HSE06 hybrid DFT gives Na_In (q = 0) in clinopyroxene InNaGe2O6 (40-atom supercell, elemental reference states) a formation energy of 4.88 eV.
PET-OMat-S (machine-learned potential) predicts that Va_Pd (q = 0) in tetragonal BiPd4BaP2 (P4/mmm) (32-atom supercell, elemental reference states) has a formation energy of 1.06 eV.
r2SCAN meta-GGA predicts that Va_N (q = 0) in tetragonal NiLa2N2 (I4/mmm) (25-atom supercell, elemental reference states) has a formation energy of 3.11 eV.
SOGGA11 predicts that Va_P (q = 0) (site 4 of 6) in rhombohedral Ga7P6Sb (R3m) (42-atom supercell, elemental reference states) (remark: doubtful: it includes the strain energy of another functional's geometry) has a formation energy of 2.87 eV.
MACE-MPA-0 (machine-learned potential) gives H_i (q = 0) in orthorhombic Ge2Si5C (Amm2) (32-atom supercell, elemental reference states) a formation energy of -0.43 eV.
r2SCAN meta-GGA predicts that Va_Pd (q = 0) in orthorhombic PdK2F3Cl (Amm2) (28-atom supercell, elemental reference states) has a formation energy of 3.60 eV.
DFT (PBEsol) predicts that Va_Se (q = 0) (site 1 of 2) in trigonal ZnCd5S2Se4 (P31m) (36-atom supercell, elemental reference states) has a formation energy of 2.77 eV.
r2SCAN meta-GGA predicts that a neutral Pt-on-Ir antisite (site 3 of 3) in Mo2Ir5Pt (Amm2) (32-atom cell, from the pure elements) has a formation energy of 0.25 eV.
r2SCAN meta-GGA gives Sc_Cu (q = 0) in cubic Cu4RhSc (F-43m) (24-atom supercell, elemental reference states) a formation energy of 0.08 eV.
r2SCAN meta-GGA gives Va_S (q = 0) (site 6 of 8) in monoclinic ordered Hf0.25Zr0.5Ti0.25S2 (Cm) (24-atom supercell, elemental reference states) (remark: doubtful: it includes the strain energy of another functional's geometry) a formation energy of 3.86 eV.
rVV10 predicts that Va_Cl (q = 0) (next to 2 Mg and 1 Mn) in monoclinic Mn2MgCl6 (C2/m) (36-atom supercell, elemental reference states) (remark: not the ground state) has a formation energy of 3.94 eV.
r2SCAN meta-GGA predicts that Va_Rh (q = 0) in tetragonal Pt6RhRu (P4/mmm) (32-atom supercell, elemental reference states) has a formation energy of 0.67 eV.
PET-OMat-S (machine-learned potential) gives Va_Al (q = 0) in tetragonal Na2H4AlO4Cl (P4/nmm) (48-atom supercell, elemental reference states) a formation energy of 8.62 eV.
DFT-LDA gives S_Se (q = 0) (site 2 of 8) in trigonal Sn4TiS2Se8 (P3m1) (60-atom supercell, elemental reference states) (remark: doubtful: it includes the strain energy of another functional's geometry) a formation energy of -0.28 eV.
DFT (PBEsol) predicts that Va_In (q = 0) in tetragonal InTiZr2 (P4/mmm) (32-atom supercell, elemental reference states) has a formation energy of 3.55 eV.
optB86b-vdW gives Va_Pt (q = 0) in monoclinic PdPtTe2Se2 (Pc) (24-atom supercell, elemental reference states) (remark: doubtful: it includes the strain energy of another functional's geometry) a formation energy of 0.79 eV.
r2SCAN meta-GGA predicts that B_i (q = 0) in tetragonal YLaSbO2 (I4mm) (25-atom supercell, elemental reference states) has a formation energy of 1.51 eV.
DFT (PBEsol) gives a neutral Ga vacancy (site 2 of 3) in Ga5AlP4Sb2 (Pmm2) (48-atom cell, from the pure elements) (remark: doubtful) a formation energy of 2.23 eV.
HSE06 hybrid DFT gives Au_Sn (q = 0) (4-fold site) in tetragonal Sn3AgAu4Sr2 (P-4m2) (30-atom supercell, elemental reference states) (remark: doubtful: it includes the strain energy of another functional's geometry) a formation energy of 0.79 eV.
SCAN predicts that Va_Nb (q = 0) in 2H-NbSe2 (24-atom cell, Se-rich growth conditions) (remark: doubtful: it includes the strain energy of another functional's geometry) has a formation energy of 1.62 eV.
r2SCAN meta-GGA gives Si_Zn (q = 0) in tetragonal Zn4SrSi3 (P4/mmm) (32-atom supercell, elemental reference states) a formation energy of 1.00 eV.
DFT (PBEsol) gives Va_Sc (q = 0) in tetragonal Au2RhSc (P4/mmm) (32-atom supercell, elemental reference states) a formation energy of 4.05 eV.
DFT-LDA predicts that O_i (q = 0) in tetragonal NiIr4Ca2P3 (P-4m2) (30-atom supercell, elemental reference states) (remark: doubtful: it includes the strain energy of another functional's geometry) has a formation energy of -1.88 eV.
HSE06 hybrid DFT gives Va_Ni (q = 0) (site 2 of 3) in monoclinic Ni2MgO4 (C2/m) (28-atom supercell, elemental reference states) (remark: doubtful: it includes the strain energy of another functional's geometry) a formation energy of 6.13 eV.